the gas-phase electron-impact dissociative ionization e + SiF(NCO) → Si(NCO)⁺ + F + 2e was studied in CCSD(T)//ωB97X-D3(BJ) (remark: not checked against measurements), where its thermodynamic energy threshold E_thr at 0 K equals 13.25 eV.

Within B2GP-PLYP-D3(BJ)//ωB97X-D3(BJ), the gas-phase ion-pair formation e⁻ + Ta(OMe)5 → Ta(OMe)4⁺ + OCH3⁻ + e⁻ (remark: not checked against measurements) is found to have a thermodynamic energy threshold E_thr at 0 K of 7.37 eV.

dissociative electron ionisation of an isolated ScOBr molecule giving neutral ScBr, O⁺ and 2 outgoing electrons was studied in r²SCAN-D4//ωB97X-D3(BJ) (remark: not checked against measurements; a ground state's spin is unsure), where its thermodynamic energy threshold E_thr at 0 K equals 20.92 eV.

Within ωB97M-V//ωB97X-D3(BJ), the F⁻ + CrOF₃⁺ ion-pair channel of gas-phase CrOF₄ under electron impact (remark: not checked against measurements) is found to have a thermodynamic energy threshold E_thr at 0 K of 9.58 eV.